First-principles data

formula & symmetry & functional & K$_0$ [GPa] \\
\hline
LiSc$_4$O$_5$ & I4/m, no. 87 & r2SCAN+rVV10 & 180 \\
Co$_2$HfAl & Fm$\bar{3}$m, no. 225 & r2SCAN meta-GGA & 162 \\
Ba$_8$Ca$_8$CrMo$_7$F$_{56}$ & P1, no. 1 & r2SCAN+U & 51 \\
ZrCoZn & Cmcm, no. 63 & r2SCAN meta-GGA & 131 \\
Er5Tl3 & I4/mcm & r2SCAN+rVV10 & 65 \\
La5AgTe4 & I4/m & r2SCAN meta-GGA & 56 \\
FeMoO4 & P2/c & r2SCAN+U & 147 \\
AgZn$_2$GaO$_4$ & Pmn2$_1$, no. 31 & r2SCAN meta-GGA & 135 \\
Ta$_2$NbC$_2$ & R$\bar{3}$m, no. 166 & r2SCAN meta-GGA & 278 \\
Th$_4$Pd$_{15}$Tl & P4/m, no. 83 & r2SCAN meta-GGA & 146 \\
Zr5CrSb2 & I4/mcm & DFT (PBEsol) & 115 \\
CaMn4Si5O15 & P-1 & r2SCAN+U & 108 \\
PrZrN$_2$ & R$\bar{3}$m, no. 166 & r2SCAN meta-GGA & 198 \\
BaBi2O4 & C2/m & r2SCAN+rVV10 & 29 \\
W15RhB16 & C2 & r2SCAN meta-GGA & 352 \\
LiIn(CO$_3$)$_2$ & R$\bar{3}$, no. 148 & r2SCAN meta-GGA & 76 \\
Pr$_2$Ni$_3$Ga & R$\bar{3}$m, no. 166 & DFT (PBEsol) & 108 \\
NiGeO3 & C2/c & r2SCAN+U+rVV10 & 155 \\
Hf$_4$NbN$_4$ & I4/m, no. 87 & DFT (PBEsol) & 256 \\
SrCu$_2$O$_4$ & P4/mnc, no. 128 & r2SCAN meta-GGA & 70 \\
Mg$_7$Pt$_2$Au$_2$ & I4/mmm, no. 139 & r2SCAN meta-GGA & 81 \\
Ir$_7$Pt & Fm$\bar{3}$m, no. 225 & r2SCAN meta-GGA & 365 \\
DyIrGe & Pnma & r2SCAN meta-GGA & 148 \\
Ag$_2$GeSe$_2$S & Cmc2$_1$, no. 36 & r2SCAN+rVV10 & 52 \\